{"compound": "Rh monomer at a step with a close-packed edge row on Rh(100)", "method": "r2SCAN+rVV10", "remark": "this method missed its lab check on metal adatoms; the program warned about an electronic state; the slab's magnetism may be an artefact", "atomic adsorption energy at the ascending step edge, relative to the free atom (negative if bound) [eV]": -5.450}
{"compound": "single Cu adatom at an Ag-substituted close-packed step of Cu(100), with every second edge atom replaced by Ag", "method": "r2SCAN+rVV10", "remark": "this method missed its lab check on metal adatoms; the adatom is metastable, as it's lower once it enters or rearranges the surface; the added element's arrangement is assumed", "atomic adsorption energy at the ascending step edge, relative to the free atom (negative if bound) [eV]": -3.920}
{"compound": "single Ru adatom at an A step (with a square microfacet), with Ge in every third site of its edge, of Ru(0001)", "method": "GGA-PBEsol", "remark": "the same calculation in r2SCAN+rVV10 missed its lab check on metal adatoms; functionals disagree on its spin; the added element's arrangement is assumed", "atomic adsorption energy at the ascending step edge, relative to the free atom (negative if bound) [eV]": -7.342}